Calculated properties

We ran r²SCAN+rVV10 on the etch step (*Si)GeF3 + HF(g) → *SiH + GeF4(g) (HF breaking the last Ge-Si back bond; once the site has reacted with 2 F2) on Si0.5Ge0.5(100)-2×1 with one F saturating the dangling bond of each dimer atom (at the Ge that starts bonded to F at 1.70, F at 1.76, F at 1.76, F at 2.27 and Si at 2.37 Å, whose 2.37 Å bond breaks, 1.22 nm² cell) (remark: its k-points omit Γ, so the gap may be too wide; one random arrangement of the alloy) and found that its highest occupied level of the slab relative to the vacuum level before reaction is -7.29 eV and its position of the slab's lowest empty level prior to reaction, with the vacuum level set to zero is -5.63 eV.
We ran a collision-limit estimate on ωB97M-V//PBE0-D3(BJ) on the gas-phase reaction Mo(CO)5(NCMe) → Mo(CO)5 + MeCN (NCMe: acetonitrile) (remark: not checked against measurements) and found that its common logarithm of an upper bound on the high-pressure-limit rate constant in s⁻¹ at 200 °C is 4.6, its common logarithm of an upper bound on the high-pressure-limit rate constant in s⁻¹ at 300 °C is 6.9 and its common logarithm of an upper bound on the high-pressure-limit rate constant in s⁻¹ at 400 °C is 8.5.
We ran rev-vdW-DF2 on the band of the bend of OH bonded to two Hf (the 3rd highest in wavenumber of 3 such; 3 modes per cell) at the reacting site before the step O-H* + MoO2Cl2 → O-MoO2Cl* + HCl on hydroxylated monoclinic HfO2(001), with 7.6 bridging OH per nm² (1.1 nm² cell) (remark: such values missed their lab check in r2SCAN+rVV10; less sure, as it couples to atoms that were held) and found that its harmonic band position averaged over modes with intensities as weights is 645 cm-1.
We ran RPBE//rev-vdW-DF2 on dmbd adsorbed on Al/Ru-terminated RuAl(110) (dmbd: 2,3-dimethylbutadiene) (remark: the same calculation in rev-vdW-DF2 missed its lab check on binding energies) and found that its Gibbs adsorption energy within the harmonic approximation at 200 °C and 10 Pa is 0.64 eV, its Gibbs adsorption energy within the harmonic approximation at 300 °C and 10 Pa is 0.92 eV and its Gibbs adsorption energy within the harmonic approximation at 400 °C and 10 Pa is 1.21 eV.